Simulation summary

Formula, System, Theory, Remark, Average absolute value of e²qQ/h (C_Q) for ⁷¹Ga at 24 such sites occupied by gallium [MHz], Minimum absolute ⁷¹Ga quadrupolar coupling constant C_Q among 24 sites where that atom is Ga [MHz], "⁷¹Ga QCC magnitude (C_Q), max. of 24 sites where the metal is Ga [MHz]", 1σ variability of the ⁷¹Ga QCC magnitude (C_Q) among 24 Ga sites [MHz], Mean absolute quadrupolar coupling constant C_Q (e²qQ/h) of ⁷¹Ga over the 13 sites with 3 O and 1 H neighbours [MHz], Mean absolute quadrupolar coupling constant C_Q (e²qQ/h) of ⁷¹Ga over the 10 sites with 4 O and 1 H neighbours [MHz]
amorphous InGaZnO4, nearest metal to an H on metal at an O vacancy holding one H (charge -1; with two electrons trapped on metals), r2SCAN, such values missed their lab check; a learned potential made the glass; most sites may ionize in a larger cell; some sites aren't minima in HSE06; some sites include a lasting rearrangement of the glass; most sites are probably less stable than at charge +1, 20.4, 7.9, 36.3, 7.9, 20.9, 19.8